Calculated properties

DFT-r2SCAN run on Ta4BC [I422] finished: ΔH_f = -0.38 eV atom⁻¹
DFT-PBE run on PdS2 [P63/mmc] (remark: doubtful: it includes the strain energy of another functional's geometry) finished: ΔH_f = 0.09 eV atom⁻¹; vs measured: PdS2 (Pbca): formation enthalpy = -19.4 kcal/mol (298 K)
RPBE run on B2 NiSi [Pm-3m] (remark: doubtful: it includes the strain energy of another functional's geometry) finished: ΔH_f = -0.25 eV atom⁻¹; vs measured: NiSi (Pnma): formation enthalpy = -85.3 kJ/mol (298 K)
DFT-r2SCAN run on Pb2SnHgTe4 [I4/mmm] (remark: doubtful: it includes the strain energy of another functional's geometry) finished: ΔH_f = -0.30 eV atom⁻¹
DFT-PBE run on Tm2Cr3Ir9As7 [P-6] finished: ΔH_f = -0.39 eV atom⁻¹
DFT-PBE run on YSc7N8 [Cmmm] (remark: doubtful: it includes the strain energy of another functional's geometry) finished: ΔH_f = -2.13 eV atom⁻¹
PBE+U run on Eu4CoSn [F-43m] finished: ΔH_f = -0.10 eV atom⁻¹
MACE-MPA-0 (machine-learned potential) run on Fe5Co4Ni [P4/mmm] finished: ΔH_f = -0.03 eV atom⁻¹
DFT-PBEsol run on Pb2MnFeO6 [P4/mmm] finished: ΔH_f = -1.34 eV atom⁻¹
DFT-PBE run on HoMnB3C [Pbam] finished: ΔH_f = -0.45 eV atom⁻¹
PET-OMat-S (machine-learned potential) run on Be4PdZn [F-43m] finished: ΔH_f = -0.33 eV atom⁻¹
PET-OMAD-S (machine-learned potential) run on ScGe2TaS6 [Fm-3m] finished: ΔH_f = -0.39 eV atom⁻¹